Calculated properties

crystal; symmetry; theory; shear modulus [GPa]; Young's modulus [GPa]
calcium metaborate (CaB2O4); Pbcn, no. 60; DFT-r2SCAN; 41; 106
Ca3Sb2O; Cmcm, no. 63; r2SCAN+rVV10; 29; 72